Calculated properties

Q: What does HSE06 give for an O vacancy next to Sr replacing Hf (V_O–Sr_Hf) in baddeleyite-type HfO2 (charge -1, spin 1/2, on the O site with 3 Hf at a mean 2.08 Å, about C1 symmetry, nucleus: Hf with 6 O at 1.98 to 2.24 Å, 3.56 Å from the atom with the most spin) (remark: hardly checked against measurements for such a metal; the orbital term is left out, and may be large; the isotropic part lacks core polarization)?
A: The principal ¹⁷⁷Hf hyperfine value (smallest in size) is 117 MHz, the principal ¹⁷⁷Hf hyperfine value (middle in size) is 119 MHz and the principal ¹⁷⁷Hf hyperfine value (largest in size) is 153 MHz.